First-principles data

Y$_2$CdP$_2$Br$_2$ (#160) by SCAN (remark: doubtful: it includes the strain energy of another functional's geometry) => heat of formation -1.38 eV per atom
anti-K2NiF4-type Ca$_4$P$_2$O, (100) face, 9.0 Å slab by PBE+D3(BJ) => calculated direct band gap 0.983 eV
Hf$_8$N$_5$ (#115), neutral $\mathrm{Va_{N}}$ center (site 1 of 4), Hf-rich limit, 26-atom supercell by r2SCAN => energy of formation 0.12 eV
HfSSe (#164), 2D form, N = 2 layers by HSE03 => IP 6.13 eV
ordered PbS$_{0.5}$Se$_{0.5}$ (#10), (110) face, 11.0 Å slab by PBEsol => surface energy γ 0.47 J/m²
rock-salt CsCl, (001) face, 13.8 Å slab by PBE+D3 => calculated VBM–CBM gap 4.89 eV; vs measured: bulk CsCl (Pm-3m): band gap 8.3 eV
bcc Ta by PBE => polycrystalline Poisson's ratio ν (Hill average) 0.344, polycrystalline P-wave velocity 4.177 km s⁻¹, polycrystalline shear wave velocity 2.035 km s⁻¹, elastic-constant Debye temperature T$_D$ 258.4 K; vs measured: Poisson's ratio 0.35 (annealed), longitudinal speed of sound 4159 m/s (293 K), transverse speed of sound 2.039 km/s (300 K, Hill average of single-crystal elastic constants), Debye temperature 230 K (bcc, calorimetric)
NaZnP (#129) by HSEsol => calculated VBM–CBM gap 1.74 eV